[GGA-PBEsol] Li4OBr2 (100) in #139, 5.8 Å film: ionization potential = 5.6 eV
[r²SCAN] Zr3Ir2RhIn3 in P-62m (remark: doubtful: the average over energy may be far from the value at the Fermi level itself, and can even change the other way): density of states within about 0.4 eV of the Fermi level = 0.478 states/eV per atom
[rMS-RPBEl] Mg5Bi in P-62m, (10-10) surface, 4.8 Å film (remark: doubtful): density of states within about 0.2 eV of the Fermi level = 0.734 states/eV per atom
[LDA] FeZn2 (110) in #139, 9.1 Å film: work function = 3.8 eV